Computed values

Au4Pb (space group I4/mmm) was studied in PET-OMat-S (machine-learned potential), where its lowest zone-center optical phonon frequency (negative if imaginary) equals 12.34 cm-1.

Pb3CaO4 (space group Cmmm) was studied in MACE-MPA-0 (machine-learned potential), where its lowest zone-center optical phonon frequency (negative if imaginary) equals -153.3 cm-1.

Rb2PdO2 (space group Immm) was studied in GGA-PBEsol, where its lowest zone-center optical phonon frequency (negative if imaginary) equals 64.89 cm-1, its direction-averaged optical dielectric constant equals 4.638 and its n∞ (orientational average) equals 2.154.

AgCu2Cl4 (space group P-42m) was studied in PET-MAD-S 1.6 (machine-learned potential), where its lowest zone-center optical phonon frequency (negative if imaginary) equals 31.92 cm-1.

Cu2CdSiSe4 (space group Ama2) was studied in GGA-PBEsol, where its lowest zone-center optical phonon frequency (negative if imaginary) equals 40.76 cm-1.

PbSnSe3 (space group P4/mbm) was studied in MACE-MPA-0 (machine-learned potential), where its lowest zone-center optical phonon frequency (negative if imaginary) equals -79.00 cm-1.

Zr7Mo (space group P4/mmm) was studied in SevenNet-0 (machine-learned potential), where its lowest zone-center optical phonon frequency (negative if imaginary) equals 25.95 cm-1.

ZrVTi2Si4 (space group Pmmm) was studied in PET-OMat-S (machine-learned potential), where its lowest zone-center optical phonon frequency (negative if imaginary) equals -101.6 cm-1.

KAlSe2 (space group I4/mcm) was studied in PET-MAD-S 1.6 (machine-learned potential), where its lowest zone-center optical phonon frequency (negative if imaginary) equals 79.50 cm-1.

Within PET-OMAD-S (machine-learned potential), AuSb2 (space group Fm-3m) (in the unit cell of AuAl2) is found to have a lowest zone-center optical phonon frequency (negative if imaginary) of 198.6 cm-1.

Cu2CoPbSe4 (space group I-42m) was studied in PET-OMat-S (machine-learned potential), where its lowest zone-center optical phonon frequency (negative if imaginary) equals 47.78 cm-1.

Mn3Fe9NiPt2 (space group Cm) was studied in MACE-MPA-0 (machine-learned potential), where its lowest zone-center optical phonon frequency (negative if imaginary) equals 55.14 cm-1.

Within PET-OMat-S (machine-learned potential), CaFePdSi2 (space group I-4m2) is found to have a lowest zone-center optical phonon frequency (negative if imaginary) of 172.5 cm-1.

Within MACE-MPA-0 (machine-learned potential), Pb4CaO5 (space group I4/m) is found to have a lowest zone-center optical phonon frequency (negative if imaginary) of 31.32 cm-1.

SnGeAs2 (space group I-42d) was studied in PET-OMat-S (machine-learned potential) (remark: doubtful: it relaxed to a cell whose proportions differ from the given one's by over 8%), where its lowest zone-center optical phonon frequency (negative if imaginary) equals 47.53 cm-1.

Mg3Zn4Te7 (space group Cm) was studied in GGA-PBEsol, where its lowest zone-center optical phonon frequency (negative if imaginary) equals 34.40 cm-1.

SrAu3 (space group R-3m) was studied in PET-OMat-S (machine-learned potential), where its lowest zone-center optical phonon frequency (negative if imaginary) equals 32.51 cm-1.

KZnSbBr2Cl4 (space group C2) was studied in GGA-PBEsol, where its lowest zone-center optical phonon frequency (negative if imaginary) equals 22.82 cm-1.

Within r2SCAN+D3(BJ), C4H12F4O2S2Sn2 (space group P-1) (at 6 gigapascals) is found to have a lowest zone-center optical phonon frequency (negative if imaginary) of 72.87 cm-1.

MgSc2Te4 (space group R-3m) was studied in PET-MAD-S 1.6+D3(BJ) (machine-learned potential), where its lowest zone-center optical phonon frequency (negative if imaginary) equals 36.91 cm-1.

Within SevenNet-0 (machine-learned potential), Sb3Ga2P2As3 (space group Cm) (remark: doubtful: it relaxed to a cell whose proportions differ from the given one's by over 8%) is found to have a lowest zone-center optical phonon frequency (negative if imaginary) of 21.24 cm-1.

LaAu2Hg2 (space group I4/mmm) was studied in HSE06, where its lowest zone-center optical phonon frequency (negative if imaginary) equals 43.69 cm-1.

Within r2SCAN+D3(BJ), GeHBr3 (space group P63) is found to have a lowest zone-center optical phonon frequency (negative if imaginary) of 31.48 cm-1.

Within GGA-PBEsol, TaMo2N3 (space group R32) is found to have a lowest zone-center optical phonon frequency (negative if imaginary) of 191.6 cm-1.

Within PET-MAD-S 1.6 (machine-learned potential), BaPtSn (space group P213) is found to have a lowest zone-center optical phonon frequency (negative if imaginary) of 42.83 cm-1.

Within SevenNet-0 (machine-learned potential), CaLaBiZrO6 (space group R3) is found to have a lowest zone-center optical phonon frequency (negative if imaginary) of 92.47 cm-1.

Within rVV10, C6H15N3O7 (space group P21) (at 1.5 GPa) is found to have a lowest zone-center optical phonon frequency (negative if imaginary) of 38.31 cm-1.

Within r²SCAN, SrBa2PbTe4 (space group P2/m) is found to have a lowest zone-center optical phonon frequency (negative if imaginary) of 32.88 cm-1.

Within rVV10, CS14 (space group R-3m) (at 4.5 GPa) is found to have a lowest zone-center optical phonon frequency (negative if imaginary) of 38.41 cm-1.

Within GGA-PBEsol, RuNi3Al4 (space group P4/mmm) is found to have a lowest zone-center optical phonon frequency (negative if imaginary) of 121.8 cm-1.

Ba2Tl2O5 (space group Ima2) was studied in MACE-MPA-0 (machine-learned potential), where its lowest zone-center optical phonon frequency (negative if imaginary) equals 54.70 cm-1.

Within PET-MAD-S 1.6 (machine-learned potential), BaKBiTe3 (space group P21/m) is found to have a lowest zone-center optical phonon frequency (negative if imaginary) of 24.76 cm-1.